orthorhombic Hf3WC4(201) surface [Cmmm], slab: large / learned potential, on a structure that it relaxed and DFT didn't / adsorption energy of H by a learned potential, on a structure that it relaxed and DFT didn't: 0.02 eV
AgCd4InTe2Se4 [C2], neutral Cd vacancy / r²SCAN+rVV10 / change of the net moment by a vacancy: 0.00 μB